DFT results

Crystal  Space group  System  Method  Remark  Result
Cs2PbCl2Br2  I4/mmm  (100) surface, 14.0 Å film  vdW-DF3-opt1  -  E_vac − E_VBM 5.48 eV
In5Ga3Se4S4  P1  -  HSE06+D3(BJ)  -  computed width of the largest electronic gap close to E_F 1.238 eV; computed energy gap between occupied and unoccupied states 1.238 eV
Ta2Co3Si  P63/mmc  (10-10) surface, 4.2 Å film  r2SCAN  -  workfunction 4.17 eV
tetragonal TiRu2RhAl2  P4mm  -  MACE-MPA-0 (machine-learned potential)  -  V/N 13.9 Å³/atom
rhombohedral Zr12AlGaO2  R-3  -  LDA  -  computed E_g 0.00 eV
orthorhombic HfTi3N  Pmn21  neutral Ti monovacancy (13-fold site), 30 atoms/cell  r2SCAN  -  near-Fermi-level density of states (DOS, window half-width ≈ 0.4 eV) 0.803 states/eV per atom
cubic PtCuAl (110) surface  F-43m  t_film = 8.2 Å  vdW-DF3-opt1  doubtful: it includes the strain energy of another functional's geometry  surface energy σ 1.41 J m-2
orthorhombic Sc2Ni5Cu5  Pmmm  La substituting for Sc (next to 10 Cu and 8 Ni), 1 in every 4 substituted  MACE-MPA-0 (machine-learned potential)  -  energy of substitution -0.21 eV
orthorhombic MgCu2O4  Imma  -  PBEsol  -  near-Fermi-level density of states (DOS, window half-width ≈ 0.4 eV) 0.749 states/eV per atom; spin polarisation in the vicinity of the Fermi level -3.46 %; largest on-site spin moment 0.076 μB
Ca2IrNi4Sb3  C222  Ag substituting for Ni (site 3 of 3), 1 in 12  HSE06  doubtful: it includes the strain energy of another functional's geometry  energy of substitution 0.68 eV
hexagonal InGaSe2  P-6m2  Mg substituting for Ga (next to 1 In and 3 Se), 1 in every 12 substituted  r²SCAN+D3(BJ)  -  length of lattice vector a 3.908 Å; unit cell dimension c 32.64 Å; ⟨d_NN⟩ (dopant site, 4-fold coordination) 2.645 Å; lattice volume change on a per-atom basis 0.175 %
tetragonal Y2Ge3N4O3 (100) surface  P-421m  t_film = 11.7 Å  r2SCAN  -  electron affinity 2.97 eV
SO3  P21/c  Ni substituting for S, 1 in 8  HISS  -  computed width of the largest electronic gap close to E_F 3.694 eV; computed energy gap between occupied and unoccupied states 2.890 eV; total magnetization of the cell 2 μB; largest on-site spin moment 0.961 μB
triclinic Rb2AlGaSe3S  P1  -  r²SCAN-L  -  V/N 30.8 Å³/atom
monoclinic Co8Pt3  C2/m  -  PBEsol  -  lowest zone-centre optic mode frequency (negative when imaginary) 81.07 cm^-1
orthorhombic SrPd2Sb  Pnma  -  r2SCAN  -  near-Fermi-level density of states (DOS, window half-width ≈ 0.4 eV) 0.304 states/eV per atom
monoclinic YSc4AlN6  Pm  Hf substituting for Sc (site 4 of 4), 1 in every 16 substituted  HSE06  -  computed energy gap between occupied and unoccupied states 0.000 eV
rhombohedral Ba6IrPt (11-20) surface  R-3  t_film = 11.4 Å  PBEsol  -  near-Fermi-level density of states (DOS, window half-width ≈ 0.2 eV) 0.982 states/eV per atom
FrLiTe  P4/nmm  -  HSE06  -  computed E_g 2.60 eV
Ta5Mo4  I4/mmm  -  EAM (force field)  -  V/N 16.8 Å³/atom
orthorhombic Hf4NbMoN6  Amm2  -  HISS+SOC  -  near-Fermi-level density of states (DOS, window half-width ≈ 0.4 eV) 0.186 states/eV per atom
TiNi2Cu  Pmmn  (100) surface, 8.3 Å film  PBEsol  -  surface energy σ 2.20 J m-2
monoclinic Cs2BaCd2O4  C2/m  -  PBEsol  -  G_H 18.74 GPa; isotropic Young's modulus in the Voigt–Reuss–Hill (VRH) scheme 49.14 GPa; Poisson's ratio ν_H in the Hill approximation 0.311; longitudinal sound velocity v_l (polycrystalline) 3.429 km s⁻¹; v_t (polycrystal) 1.796 km s⁻¹
orthorhombic Sc2Se (100) surface  Pnma  t_film = 3.6 Å  PBEsol  -  surface energy σ 1.11 J m-2